one-shot HSE06 on r²SCAN+rVV10 orbitals and geometries run on a free-standing (100) film of 6 cation layers cut from antipolar orthorhombic (Pbca) ZrO2, indexed on a 10.1 × 5.3 × 5.1 Å cell, with 2 × (O replaced by 2 F) on each face per 27 Å² cell (remark: not checked against measurements; the k-mesh can miss a band edge) finished: electron affinity (from the bulk band edge, mean of both faces) = 3.27 eV
HSE06 on r²SCAN+rVV10 geometries run on vacuum-separated Hf0.5Zr0.5O2 (100) slab containing 5 cation planes and constructed from the tetragonal structure (space group P42/nmc), 3.6 x 3.6 x 5.2 Å reference cell for hkl, interleaved Hf and Zr planes, uncovered surfaces (remark: not checked against measurements; the k-mesh can miss a band edge) finished: electron affinity (from the bulk band edge, mean of both faces) = 0.92 eV
HSE06 on r²SCAN+rVV10 geometries run on c-CeO2(100) (fluorite, Fm-3m, free-standing slab, 3 cation layers), without adsorbed species (remark: not checked against measurements; the k-mesh can miss a band edge) finished: electron affinity (from the bulk band edge, mean of both faces) = 4.68 eV
one-shot HSE06 on r²SCAN+rVV10 orbitals and geometries run on unsupported 3-cation-layer HfO2 (211) slab cleaved from the antipolar Pbca phase, 10.0 x 5.2 x 5.0 Å reference cell for hkl, uncovered surfaces (remark: not checked against measurements; the k-mesh can miss a band edge) finished: electron affinity (from the bulk band edge, mean of both faces) = 2.25 eV
one-shot HSE06 on r²SCAN+rVV10 orbitals and geometries run on free-standing rutile (P42/mnm) TiO2(101) slab with 6 cation layers, (2×1) surface cell of 50 Å², 5 H2O adsorbed per side (remark: not checked against measurements; some molecules are loosely bound and turn easily; sensitive to the arrangement of H; one-shot gaps come out too wide in this compound; the k-mesh can miss a band edge) finished: electron affinity (face with the higher vacuum level) = 2.92 eV, electron affinity (face with the lower vacuum level) = 2.66 eV, calculated band gap (counting any surface states) = 3.98 eV
HSE06 on r²SCAN+rVV10 geometries run on freestanding ZnO thin film with (0001) orientation and 4 cation layers derived from the wurtzite structure (P63mc), 2×2 cell, with 1 × (O²⁻ added on the positive face and O²⁻ taken off on the negative face) per 36 Å² cell (remark: not checked against measurements; the k-mesh can miss a band edge) finished: electron affinity (from the bulk band edge, polarization's positive face) = 5.09 eV, electron affinity (from the bulk band edge, polarization's negative face) = 5.05 eV
one-shot HSE06 on r²SCAN+rVV10 orbitals and geometries run on (001)-cut slab of θ-Al2O3 (C2/m) with 6 cationic layers and vacuum on both sides, indexed using lattice parameters 11.8, 2.9 and 5.6 Å, 2×1 simulation cell, 1 NH3 per 34 Å² added to each of the two surfaces (remark: not checked against measurements; sensitive to the arrangement of H; the k-mesh can miss a band edge) finished: electron affinity (from the bulk band edge, mean of both faces) = 1.30 eV
r²SCAN+rVV10 run on unsupported MgO(110) film (NaCl structure, Fm-3m, 5 cation layers), without adsorbed species (remark: not checked against measurements; the k-mesh can miss a band edge) finished: electron affinity (from the bulk band edge, mean of both faces) = 0.40 eV
HSE06 on r²SCAN+rVV10 geometries run on free-standing (01-11) film of 3 cation layers cut from hexagonal (P-3m1) La2O3, 3.9 x 3.9 x 6.1 Å reference cell for hkl, uncovered surfaces (remark: not checked against measurements; the k-mesh can miss a band edge) finished: electron affinity (from the bulk band edge, mean of both faces) = 0.22 eV